DFT results

Calculations on polar orthorhombic (Pca21) Hf0.5Zr0.5O2 with Er on 6.25% of the cation sites and compensating vacancies on 1.56% of the O sites (unstressed, disorder represented by a single Hf15Zr15Er2O63 quasirandom cell) with DFT (PBEsol) (remark: not checked against measurements) yield a unit-cell parameter a of 5.252 angstrom, a lattice constant b of 5.049 angstrom and a c-axis length of 5.083 angstrom. Calculations on Mg at the Cu(111)/TiN(111) coincidence interface with N-terminated TiN (areal solute density 1/0.66 nm⁻², commensurate 4:3 surface cells, θ = 30°, ε(TiN) = -2.4%, -2.4%) with RPBE (remark: the same calculation in r2SCAN missed its lab check; an idealized interface, with no sites tried inside the TiN; the two sides sheared, so it depends on the coverage) yield a solute-induced change in the work of separation per solute atom in the Rice-Wang model, solute on the TiN side after fracture (negative = embrittling) of -0.71 eV. Calculations on Sn_Mg in rock-salt magnesia (in the q = +2 charge state) with HSE06 hybrid DFT yield a direction-independent on-site spring constant k of tin of 31.7 eV/Å². With PBEsol on HSE06 geometries, we obtain for the model's 10 Si atoms bonded to three O and one N in the amorphous SiO2 in a stack of nitrided SiO2 on Si0.75Ge0.25(110) strained to Si (remark: atoms' shifts narrowly missed their lab check; one small model of the interface; the frozen core made Si's shifts 12% too large in test molecules; includes this model's interface dipole) a site-averaged Si 2p XPS binding energy shift from the mean peak position inside the Si0.75Ge0.25 (initial-state approximation) of 1.17 eV, a minimum initial-state Si 2p core-level shift relative to the mean line inside the Si0.75Ge0.25 of 1.01 eV and a highest initial-state Si 2p core-level shift with respect to the mean in the Si0.75Ge0.25 interior of 1.31 eV. Calculations on an O atom (bonded to 2 In and 1 Ga; 3.05 Å from the defect) at interstitial H (charge -1; as H on metal; nearest metals In at 1.9 Å, In at 2.0 Å, Ga at 2.6 Å, Ga at 3.1 Å and In at 3.1 Å) in In-Ga-Zn oxide (amorphous, 2:2:1 metal atomic ratio) with r2SCAN meta-GGA (remark: such values missed their lab check; a learned potential made the glass; usually not the lowest form at this charge) yield a ¹⁷O C_Q of 5.51 MHz and an asymmetry parameter of the nuclear quadrupole interaction of 0.47. With r2SCAN meta-GGA, we obtain for a (311)-oriented cubic titanium monocarbide surface (space group Fm-3m, #225) (C atom 1.72 Å below the topmost atom on the Ti-terminated side of a relaxed 15.7 Å thick (1×1) slab, other side C-terminated, cleaved between planes 0.65 Å apart) (remark: may depend on the slab's thickness; r2SCAN probably overstates the clean faces' magnetism) an outward relaxation relative to the bulk-terminated position of 0.07 angstrom, a lateral displacement relative to the bulk-terminated position of 0.01 angstrom, a Bader charge of -1.90 e, a shortest carbon-titanium distance of 2.011 angstrom and an atomic magnetic moment of 0.02 μB. Calculations on V_O–N complex near the a-SiO2/a-InGaZnO4 interface, model 2 (a-InGaZnO4 side of interface 1, d = 0.5 Å) with HSE06 hybrid DFT (remark: one site in one model; includes a wider rearrangement of the stack; a lower structure may be missing; not checked against measurements) yield a dissociation energy for release of a free N atom, defect charge q = +2 in both initial and final states of 1.18 eV, a binding energy with respect to atomic N (positive = exothermic binding) at EF = EV of amorphous InGaZnO4 of 2.17 eV, an E_bind of N (isolated-atom reference, positive = stable against loss of the atom), EF at mid-gap of amorphous InGaZnO4 of 1.89 eV and a N binding energy with EF at the conduction band edge of a-InGaZnO4 (free-atom reference, positive = bound) of 5.29 eV. With CCSD(T)//ωB97X-D3(BJ), we obtain for the gas-phase dissociative ionization e⁻ + SiMe3(OEt) → SiMe3⁺ + OEt + 2 e⁻ (remark: not checked against measurements; a structure keeps a stray imaginary mode) a thermochemical threshold at 0 K of 11.37 eV. With rev-vdW-DF2, we obtain for CoSi(100) slab with Co/Si termination and a CN adsorbate layer (surface cell area 1.17 nm²) (remark: not checked against measurements; the surface itself rearranges; at best metastable in rev-vdW-DF2) a ΔEf per adsorbate at θ = 12.8 nm⁻² (ref. CH4(g), NH3(g), H2(g)) of 3.11 eV. With r2SCAN+rVV10//rev-vdW-DF2, we obtain for SiH2OC(CF3)(CHC(CF3)(O))_ad → hfac_ad + SiH2_ad at the iridium (111) surface (hfac: hexafluoroacetylacetonate) (remark: the same calculation in rev-vdW-DF2 missed its lab check; a pose with a barely broken bond is lower; further bonds break past the saddle) an activation energy (Ea) relative to the adsorbed reactant state of 0.74 eV. Calculations on one In-for-Si substitution 4.5 Å deep in CoSi2(111) with Si termination with rev-vdW-DF2 yield a height of the indium atom over the uppermost atoms of the pristine surface of -4.46 angstrom, an off-centre displacement of the indium atom of 0.08 angstrom, a nearest-neighbor In–Co distance of 2.47 angstrom, a nearest-neighbor In–Si distance of 2.75 angstrom, a net Bader charge of In of 0.48 e and a Δr_max (host atoms) of 0.26 angstrom. With r2SCAN+rVV10, we obtain for a 3-atom tungsten nucleus on the clean monoclinic HfO2(-111) surface (most stable isomer not lying flat on the surface) a minimum W–W distance within the cluster of 2.28 angstrom, a closest contact with a surface O atom of 2.13 angstrom, a net Bader charge of the cluster of 0.60 e, a total Hirshfeld spin moment of the cluster of 0.0 μB and a cluster adhesion energy referenced to the unrelaxed gas-phase cluster in its supported shape (positive means bound) of 5.82 eV. With ωB97M-V//ωB97X-D3(BJ), we obtain for the gas-phase reaction PtOBr2⁻ → PtBr2 + O⁻ (remark: not checked against measurements) a dissociation energy at 0 K of 4.81 eV. Calculations on a vacuum-separated ZrO2 (101) slab containing 4 cation planes and constructed from the non-centrosymmetric orthorhombic structure (space group Pca2_1) (polar axis: c, supercell: 1×2, negative-to-positive face transfer: 1 O²⁻ per 74 Å²) with one-shot HSE06 on r2SCAN+rVV10 orbitals and geometries (remark: not checked against measurements; it may have no barrier to the lower form; only metastable; the k-mesh can miss a band edge) yield an ionization energy at the positive polar face of 6.89 eV, an ionization potential (IP) of the negative polar face of 6.93 eV, a P+ surface electron affinity of 2.34 eV, an Eea (negatively polarised face) of 2.37 eV and a calculated E_gap (counting any surface states) of 4.56 eV. Calculations on the gas-phase reaction Ru(chd)(CO)2 + Si(OH)2(OSiH3)2 → RuH(OSi(OH)(OSiH3)2)(chd)(CO)2 (second reactant: a molecular model of a geminal silanol; surface modeled: silica; chd: 1,3-cyclohexadiene) with PW6B95-D3(BJ)//ωB97X-D3(BJ) (ωB97X-V for some structures) (remark: not checked against measurements; the new group bends back onto the metal, which a surface may not allow) yield a H(products) − H(reactants) at 298 K of -32.6 kJ mol⁻¹. Calculations on the second intermediate in the aqueous cleavage of the Si-O bond of C6H18O3Si3 (SMILES C[Si]1(C)O[Si](C)(C)[O:2][Si:1](C)(C)O1, between its mapped atoms) by acid hydrolysis with H3O⁺ (3 further explicit waters, etchant at 1 mol/L, associative path; at this point: adduct) with ωB97M-V/SMD//B3LYP-D4 yield a bond order (Wiberg) of the Si–O linkage to the departing fragment of 0.32, an IAO partial charge of the central Si of 1.64 e and a q_IAO(leaving O) of -0.84 e. With HSE06 hybrid DFT, we obtain for the C_O-N_O complex in corundum (aluminium oxide) (charge 0, spin 1/2, about C1 symmetry, nucleus: O with 4 Al at 1.83 to 1.97 Å, 2.55 Å from the atom with the most spin) a PAW-sphere p spin population of the atom of 0.029 electrons. Calculations on a 3-atom Mo cluster on TiN(111), with a full layer of O in the places of the next N, and H on one O in three with r2SCAN+rVV10 (remark: an idealized termination; this method missed its lab check; reactions weren't searched for, so a lower one may exist) yield an energy of the surface-bond-breaking configuration relative to the lowest-energy intact configuration of -1.98 eV. Calculations on the aqueous cleavage of the Si-O bond of Si(OH)2-O in the ring Si(OH)2O(Si(OH)2O)2 (a cluster model of strained SiO2) by H3PO4 (3 additional explicit H₂O, etchant at 1 mol L⁻¹, associative reaction path) with LC-ωPBE-D3(BJ)/SMD//B3LYP-D4 (remark: this method missed its lab check; the change with temperature is unreliable) yield a log10 k (Eyring, per bond, k in s⁻¹, 80 °C, 1 M etchant) of 0.3 and a log10 k (Eyring, per bond, k in s⁻¹, 160 °C, 1 M etchant) of 0.3. Calculations on (1-ethyl-1,4-cyclohexadiene)(ethylbenzene)ruthenium adsorbed on a full inhibitor layer of (dimethylamino)trimethylsilane (bound by SiMe3(NMe2) + H* → SiC3H9* + C2H7N; 2.8 per nm²) on amorphous SiO2 film surface with an areal OH density of 4.1/nm² (1.45 nm² supercell) with transition-state theory on ωB97M-V//r2SCAN+rVV10 (remark: not checked against measurements; crowded by its periodic images; one patch of a glass that a learned potential made; the slab has a lower form; with estimated vibrations) yield a common logarithm of k_des in s⁻¹ for the molecularly adsorbed species leaving intact at 150 °C of 11.5 and a common logarithm of k_des in s⁻¹ for the molecularly adsorbed species leaving intact at 250 °C of 13.0. Calculations on the product complex of the gas-phase abstraction TiI4 + CH3 → TiI3 + CH3I (doublet) with PBE0-D3(BJ)//ωB97X-D3(BJ) (remark: not checked against measurements) yield an enthalpy relative to the separated reactants at 298 K of -74.7 kJ mol⁻¹. With ωB97M-V//ωB97X-D3(BJ), we obtain for dissociative electron capture by TeCl(SH) in the gas phase giving TeCl + SH⁻ (remark: not checked against measurements) a thermochemical threshold at 0 K of -0.08 eV. With DFT-LDA, we obtain for polar orthorhombic (Pca21) ZrO2 with In on 6.25% of the cation sites and compensating vacancies on 1.56% of the O sites ((111) film at -2% biaxial strain, one quasi-random Zr30In2O63 cell) (remark: not checked against measurements) an average low-frequency dielectric constant at constant strain of 23.9, an out-of-plane static dielectric constant at fixed strain of 24.8, an average high-frequency dielectric constant ε∞ of 5.44, a clamped static relative permittivity along a (long axis) of 19.9, a κ along b (static, fixed strain) of 24.5 and a clamped static relative permittivity along the polar axis c of 27.1. With CCSD(T)//ωB97X-D3(BJ), we obtain for the gas-phase dissociative electron attachment e⁻ + PCl2(OiPr) → PCl(OiPr) + Cl⁻ (remark: not checked against measurements) a thermochemical threshold at 0 K of 0.03 eV.